[HSE] 4H-SiC, hydrogen–nitrogen defect pair (H_i–N_C), most stable geometry for each charge state (remark: the pair may not be bound; not checked against measurements): P_min (q = +2, E_F at VBM), lowest principal value of the elastic dipole tensor P_ij (P > 0 for expansion) = -5.8 eV, P_2 (principal elastic dipole components ordered P_1 ≤ P_2 ≤ P_3, positive = expansive), q = +2, E_F = E_VBM = -0.9 eV, highest principal component of the elastic dipole tensor, P_max (charge state +2, Fermi level at the valence band maximum, positive for expansion of the host) = 5.6 eV
[HSE] cubic InP in F-43m, cubic, sulfur–cadmium defect pair (SP–CdIn), most stable geometry for each charge state: algebraically smallest eigenvalue of P_ij, the elastic dipole tensor, in the 0 charge state (positive if the crystal expands) = 0.1 eV, intermediate principal elastic dipole component, charge 0 (sign convention: positive = expansive) = 0.4 eV, largest eigenvalue of the defect force-dipole tensor at charge 0 (positive when the defect expands the lattice) = 0.4 eV
[HSE] ferroelectric orthorhombic HfO2, scandium–scandium defect pair (ScHf–ScHf), most stable geometry for each charge state (remark: not checked against measurements): algebraically smallest eigenvalue of P_ij, the elastic dipole tensor, in the 0 charge state (positive if the crystal expands) = -1.7 eV, intermediate principal elastic dipole component, charge 0 (sign convention: positive = expansive) = 6.8 eV, largest eigenvalue of the defect force-dipole tensor at charge 0 (positive when the defect expands the lattice) = 10.6 eV
[GGA-PBEsol] hafnon (HfSiO4), bromine interstitial (Br_i), in the most stable geometry along its diffusion pathway (remark: a rival form or path lies close; not checked against measurements): P_min (q = +1, E_F at VBM), lowest principal value of the elastic dipole tensor P_ij (P > 0 for expansion) = 9.2 eV, P_2 (principal elastic dipole components ordered P_1 ≤ P_2 ≤ P_3, positive = expansive), q = +1, E_F = E_VBM = 23.2 eV, highest principal component of the elastic dipole tensor, P_max (charge state +1, Fermi level at the valence band maximum, positive for expansion of the host) = 25.8 eV
[HSE] sapphire (Al2O3), yttrium–nitrogen defect pair (YAl–NO), most stable geometry for each charge state (remark: not checked against measurements): P_min (q = +1, E_F at VBM), lowest principal value of the elastic dipole tensor P_ij (P > 0 for expansion) = 17.2 eV, P_2 (principal elastic dipole components ordered P_1 ≤ P_2 ≤ P_3, positive = expansive), q = +1, E_F = E_VBM = 25.3 eV, highest principal component of the elastic dipole tensor, P_max (charge state +1, Fermi level at the valence band maximum, positive for expansion of the host) = 32.3 eV
[r²SCAN] ordered Hf0.5Zr0.5O2 in Pc, monoclinic, lanthanum–lanthanum defect pair (LaZr–LaHf), ordered alloy, ground-state structure in each charge state (remark: the pair may not be bound; not checked against measurements): P_min (q = -2, E_F at VBM), lowest principal value of the elastic dipole tensor P_ij (P > 0 for expansion) = 31.3 eV, P_2 (principal elastic dipole components ordered P_1 ≤ P_2 ≤ P_3, positive = expansive), q = -2, E_F = E_VBM = 37.2 eV, highest principal component of the elastic dipole tensor, P_max (charge state -2, Fermi level at the valence band maximum, positive for expansion of the host) = 51.3 eV
[r²SCAN] hexagonal La2O3 in P-3m1, trigonal, nitrogen–aluminum defect pair (NO–AlLa), most stable geometry for each charge state (remark: not checked against measurements): P_min (q = -1, E_F at VBM), lowest principal value of the elastic dipole tensor P_ij (P > 0 for expansion) = -6.5 eV, P_2 (principal elastic dipole components ordered P_1 ≤ P_2 ≤ P_3, positive = expansive), q = -1, E_F = E_VBM = -6.3 eV, highest principal component of the elastic dipole tensor, P_max (charge state -1, Fermi level at the valence band maximum, positive for expansion of the host) = 0.8 eV
[r²SCAN] C in Fd-3m, O on C's site next to S on C's site, in its lowest form at each charge: P_min (q = +1, E_F at VBM), lowest principal value of the elastic dipole tensor P_ij (P > 0 for expansion) = 18.2 eV, P_2 (principal elastic dipole components ordered P_1 ≤ P_2 ≤ P_3, positive = expansive), q = +1, E_F = E_VBM = 31.0 eV, highest principal component of the elastic dipole tensor, P_max (charge state +1, Fermi level at the valence band maximum, positive for expansion of the host) = 49.8 eV
[HSE] beta-Si3N4, carbon–carbon defect pair (CSi–CSi), most stable geometry for each charge state (remark: not checked against measurements): P_min (q = -2, E_F at VBM), lowest principal value of the elastic dipole tensor P_ij (P > 0 for expansion) = -27.0 eV, P_2 (principal elastic dipole components ordered P_1 ≤ P_2 ≤ P_3, positive = expansive), q = -2, E_F = E_VBM = -9.6 eV, highest principal component of the elastic dipole tensor, P_max (charge state -2, Fermi level at the valence band maximum, positive for expansion of the host) = 0.4 eV
[r²SCAN] α-quartz SiO2 in P3221, trigonal, sodium–carbon defect pair (Na_i–C_Si), most stable geometry for each charge state (remark: the pair may not be bound; the supercell may bias an open shell's anisotropy; not checked against measurements): P_min (q = +2, E_F at VBM), lowest principal value of the elastic dipole tensor P_ij (P > 0 for expansion) = -6.2 eV, P_2 (principal elastic dipole components ordered P_1 ≤ P_2 ≤ P_3, positive = expansive), q = +2, E_F = E_VBM = -2.4 eV, highest principal component of the elastic dipole tensor, P_max (charge state +2, Fermi level at the valence band maximum, positive for expansion of the host) = 8.3 eV
[HSE] rhombohedral LaAlO3 in R-3c, interstitial Si, in the lowest form on its migration path (remark: rough, as the host's stress is far from linear; depends on the cell's size; a rival form or path lies close; not checked against measurements): P_min (q = +4, E_F at VBM), lowest principal value of the elastic dipole tensor P_ij (P > 0 for expansion) = 17.3 eV, P_2 (principal elastic dipole components ordered P_1 ≤ P_2 ≤ P_3, positive = expansive), q = +4, E_F = E_VBM = 29.2 eV, highest principal component of the elastic dipole tensor, P_max (charge state +4, Fermi level at the valence band maximum, positive for expansion of the host) = 57.5 eV
[GGA-PBEsol] fluorite-type CoSi2 in Fm-3m, Y on Co's site (remark: not checked against measurements): minimum principal component of the elastic dipole tensor (positive = expansive) = 22.0 eV, second-largest principal component of the elastic dipole tensor (positive if the defect expands the lattice) = 27.1 eV, highest principal component of the elastic dipole tensor, P_max (positive for expansion of the host) = 27.8 eV
[r²SCAN] rutile GeO2 in P42/mnm, Cd on Ge's site, in its lowest form at each charge (remark: not checked against measurements): P_min (q = -2, E_F at VBM), lowest principal value of the elastic dipole tensor P_ij (P > 0 for expansion) = 16.3 eV, P_2 (principal elastic dipole components ordered P_1 ≤ P_2 ≤ P_3, positive = expansive), q = -2, E_F = E_VBM = 30.1 eV, highest principal component of the elastic dipole tensor, P_max (charge state -2, Fermi level at the valence band maximum, positive for expansion of the host) = 30.5 eV
[DD-r2SCAN] rocksalt MgO, vacancy–scandium defect pair (VO–ScMg), most stable geometry for each charge state (remark: the supercell may bias an open shell's anisotropy; not checked against measurements): algebraically smallest eigenvalue of P_ij, the elastic dipole tensor, in the 0 charge state (positive if the crystal expands) = 6.9 eV, intermediate principal elastic dipole component, charge 0 (sign convention: positive = expansive) = 7.8 eV, largest eigenvalue of the defect force-dipole tensor at charge 0 (positive when the defect expands the lattice) = 11.4 eV
[r²SCAN] rutile SnO2 in P42/mnm, tetragonal, niobium–nitrogen defect pair (NbSn–NO), most stable geometry for each charge state (remark: the pair may not be bound; the supercell may bias an open shell's anisotropy; not checked against measurements): P_min (q = +1, E_F at VBM), lowest principal value of the elastic dipole tensor P_ij (P > 0 for expansion) = -0.8 eV, P_2 (principal elastic dipole components ordered P_1 ≤ P_2 ≤ P_3, positive = expansive), q = +1, E_F = E_VBM = 1.5 eV, highest principal component of the elastic dipole tensor, P_max (charge state +1, Fermi level at the valence band maximum, positive for expansion of the host) = 2.3 eV
[r²SCAN] wurtzite GaN, iron–boron defect pair (FeGa–BGa), most stable geometry for each charge state (remark: not checked against measurements): P_min (q = -1, E_F at VBM), lowest principal value of the elastic dipole tensor P_ij (P > 0 for expansion) = -15.5 eV, P_2 (principal elastic dipole components ordered P_1 ≤ P_2 ≤ P_3, positive = expansive), q = -1, E_F = E_VBM = -11.3 eV, highest principal component of the elastic dipole tensor, P_max (charge state -1, Fermi level at the valence band maximum, positive for expansion of the host) = -10.5 eV
[HSE] Si-I, boron–gold defect pair (BSi–AuSi), most stable geometry for each charge state (remark: the spin is unsure; the pair may not be bound): P_min (q = -1, E_F at VBM), lowest principal value of the elastic dipole tensor P_ij (P > 0 for expansion) = -9.0 eV, P_2 (principal elastic dipole components ordered P_1 ≤ P_2 ≤ P_3, positive = expansive), q = -1, E_F = E_VBM = -9.0 eV, highest principal component of the elastic dipole tensor, P_max (charge state -1, Fermi level at the valence band maximum, positive for expansion of the host) = -6.6 eV
[DD-r2SCAN] B1 N1 in F-43m, cubic, vacancy–beryllium defect pair (VN–BeB), most stable geometry for each charge state (remark: not checked against measurements): algebraically smallest eigenvalue of P_ij, the elastic dipole tensor, in the 0 charge state (positive if the crystal expands) = -1.6 eV, intermediate principal elastic dipole component, charge 0 (sign convention: positive = expansive) = 2.6 eV, largest eigenvalue of the defect force-dipole tensor at charge 0 (positive when the defect expands the lattice) = 2.6 eV
[r²SCAN] O4 Si1 Zr1 in I41/amd, tetragonal, fluorine interstitial (F_i), in the most stable geometry along its diffusion pathway (remark: a rival form or path lies close; not checked against measurements): P_min (q = +1, E_F at VBM), lowest principal value of the elastic dipole tensor P_ij (P > 0 for expansion) = 3.9 eV, P_2 (principal elastic dipole components ordered P_1 ≤ P_2 ≤ P_3, positive = expansive), q = +1, E_F = E_VBM = 14.8 eV, highest principal component of the elastic dipole tensor, P_max (charge state +1, Fermi level at the valence band maximum, positive for expansion of the host) = 18.1 eV
[r²SCAN] wurtzite BeO in P63mc, hexagonal, gold interstitial (Au_i), in the most stable geometry along its diffusion pathway (remark: a rival form or path lies close; not checked against measurements): P_min (q = +1, E_F at VBM), lowest principal value of the elastic dipole tensor P_ij (P > 0 for expansion) = 28.0 eV, P_2 (principal elastic dipole components ordered P_1 ≤ P_2 ≤ P_3, positive = expansive), q = +1, E_F = E_VBM = 36.4 eV, highest principal component of the elastic dipole tensor, P_max (charge state +1, Fermi level at the valence band maximum, positive for expansion of the host) = 43.4 eV
[r²SCAN] wurtzite ZnO, sulfur–sulfur defect pair (SO–SO), most stable geometry for each charge state (remark: the pair may not be bound; not checked against measurements): algebraically smallest eigenvalue of P_ij, the elastic dipole tensor, in the 0 charge state (positive if the crystal expands) = 21.7 eV, intermediate principal elastic dipole component, charge 0 (sign convention: positive = expansive) = 22.0 eV, largest eigenvalue of the defect force-dipole tensor at charge 0 (positive when the defect expands the lattice) = 22.9 eV
[DD-r2SCAN] cubic In2O3, molybdenum–gallium defect pair (MoIn–GaIn), most stable geometry for each charge state (remark: the supercell may bias an open shell's anisotropy; not checked against measurements): P_min (q = +2, E_F at VBM), lowest principal value of the elastic dipole tensor P_ij (P > 0 for expansion) = -13.7 eV, P_2 (principal elastic dipole components ordered P_1 ≤ P_2 ≤ P_3, positive = expansive), q = +2, E_F = E_VBM = -12.5 eV, highest principal component of the elastic dipole tensor, P_max (charge state +2, Fermi level at the valence band maximum, positive for expansion of the host) = -9.4 eV
[GGA-PBEsol] θ-TaN in P-6m2, hexagonal, vacancy–phosphorus defect pair (VN–PN), in the most stable geometry along its diffusion pathway (remark: a rival form or path lies close; a doubtful electronic state; not checked against measurements): minimum principal component of the elastic dipole tensor (positive = expansive) = 22.4 eV, second-largest principal component of the elastic dipole tensor (positive if the defect expands the lattice) = 22.4 eV, highest principal component of the elastic dipole tensor, P_max (positive for expansion of the host) = 23.5 eV
[DD-r2SCAN] cubic GaAs, nickel substitutional on gallium (NiGa), most stable geometry for each charge state: P_min (q = -1, E_F at VBM), lowest principal value of the elastic dipole tensor P_ij (P > 0 for expansion) = -3.7 eV, P_2 (principal elastic dipole components ordered P_1 ≤ P_2 ≤ P_3, positive = expansive), q = -1, E_F = E_VBM = -3.7 eV, highest principal component of the elastic dipole tensor, P_max (charge state -1, Fermi level at the valence band maximum, positive for expansion of the host) = 0.8 eV
[r²SCAN] cubic ZnTe, titanium substitutional on zinc (TiZn), most stable geometry for each charge state (remark: not checked against measurements): P_min (q = +1, E_F at VBM), lowest principal value of the elastic dipole tensor P_ij (P > 0 for expansion) = 3.7 eV, P_2 (principal elastic dipole components ordered P_1 ≤ P_2 ≤ P_3, positive = expansive), q = +1, E_F = E_VBM = 3.7 eV, highest principal component of the elastic dipole tensor, P_max (charge state +1, Fermi level at the valence band maximum, positive for expansion of the host) = 4.5 eV
[r²SCAN] zinc-blende ZnS in F-43m, Ag on Zn's site next to a vacancy of S, in its lowest form at each charge (remark: not checked against measurements): P_min (q = -1, E_F at VBM), lowest principal value of the elastic dipole tensor P_ij (P > 0 for expansion) = -13.6 eV, P_2 (principal elastic dipole components ordered P_1 ≤ P_2 ≤ P_3, positive = expansive), q = -1, E_F = E_VBM = -10.9 eV, highest principal component of the elastic dipole tensor, P_max (charge state -1, Fermi level at the valence band maximum, positive for expansion of the host) = -10.9 eV
[HSE] cubic Y2O3 in Ia-3, cubic, hafnium–fluorine defect pair (HfY–FO), most stable geometry for each charge state (remark: not checked against measurements): algebraically smallest eigenvalue of P_ij, the elastic dipole tensor, in the 0 charge state (positive if the crystal expands) = -4.4 eV, intermediate principal elastic dipole component, charge 0 (sign convention: positive = expansive) = -1.3 eV, largest eigenvalue of the defect force-dipole tensor at charge 0 (positive when the defect expands the lattice) = -0.6 eV